Computed values

the gas-phase reaction Ge(OAc)2 → Ge(OAc) + OAc was studied in a collision-limit estimate on ωB97M(2)//PBE0-D3(BJ) (remark: not checked against measurements), where its log10 of an upper bound on the high-pressure rate constant in s⁻¹ (200 °C) equals -26.3, its log10 of an upper bound on the high-pressure rate constant in s⁻¹ (300 °C) equals -18.4 and its log10 of an upper bound on the high-pressure rate constant in s⁻¹ (400 °C) equals -12.9.
Within a collision-limit estimate on PBE0-D3(BJ), the gas-phase reaction [Zn(SiH3)2]2 → 2 Zn(SiH3)2 (remark: not checked against measurements; at the collision or kT/h limit) is found to have a log10 of an upper bound on the high-pressure rate constant in s⁻¹ (300 °C) of 13.1.
Within a collision-limit estimate on ωB97M-V//PBE0-D3(BJ), the gas-phase reaction YCl2(OMe) → YCl2 + OMe (remark: not checked against measurements) is found to have a log10 of an upper bound on the high-pressure rate constant in s⁻¹ (200 °C) of -36.1, a log10 of an upper bound on the high-pressure rate constant in s⁻¹ (300 °C) of -26.6 and a log10 of an upper bound on the high-pressure rate constant in s⁻¹ (400 °C) of -20.0.
the gas-phase reaction [ZnHMe]2 → 2 ZnHMe was studied in a collision-limit estimate on ωB97M-V//PBE0-D3(BJ) (remark: not checked against measurements; at the collision or kT/h limit), where its log10 of an upper bound on the high-pressure rate constant in s⁻¹ (400 °C) equals 13.1.
the gas-phase reaction VF → V + F was studied in a collision-limit estimate on CCSD(T)//PBE0-D3(BJ) (remark: not checked against measurements; a ground state's spin is unsure; a large T1 diagnostic; the program warned about an electronic state), where its log10 of an upper bound on the high-pressure rate constant in s⁻¹ (200 °C) equals -43.9, its log10 of an upper bound on the high-pressure rate constant in s⁻¹ (300 °C) equals -33.6 and its log10 of an upper bound on the high-pressure rate constant in s⁻¹ (400 °C) equals -26.3.
Within a collision-limit estimate on r2SCAN-D4//PBE0-D3(BJ), the gas-phase reaction Ir(iPr-amd)(chd) → Ir(chd) + iPr-amd (chd: 1,3-cyclohexadiene, iPr-amd: N,N'-diisopropylacetamidinato) (remark: not checked against measurements) is found to have a log10 of an upper bound on the high-pressure rate constant in s⁻¹ (200 °C) of -30.2.
the gas-phase reaction InMeF2 → InMeF + F was studied in a collision-limit estimate on CCSD(T)//PBE0-D3(BJ) (remark: not checked against measurements), where its log10 of an upper bound on the high-pressure rate constant in s⁻¹ (200 °C) equals -33.8, its log10 of an upper bound on the high-pressure rate constant in s⁻¹ (300 °C) equals -24.9 and its log10 of an upper bound on the high-pressure rate constant in s⁻¹ (400 °C) equals -18.6.
Within a collision-limit estimate on ωB97M(2)//PBE0-D3(BJ), the gas-phase reaction [In(NMe2)3]2 → 2 In(NMe2)3 (remark: not checked against measurements) is found to have a log10 of an upper bound on the high-pressure rate constant in s⁻¹ (200 °C) of -2.5, a log10 of an upper bound on the high-pressure rate constant in s⁻¹ (300 °C) of 1.3 and a log10 of an upper bound on the high-pressure rate constant in s⁻¹ (400 °C) of 4.0.
Within a collision-limit estimate on PBE0-D3(BJ), the gas-phase reaction HfI(OMe)3 → Hf(OMe)3 + I (remark: not checked against measurements) is found to have a log10 of an upper bound on the high-pressure rate constant in s⁻¹ (200 °C) of -23.1, a log10 of an upper bound on the high-pressure rate constant in s⁻¹ (300 °C) of -15.9 and a log10 of an upper bound on the high-pressure rate constant in s⁻¹ (400 °C) of -10.9.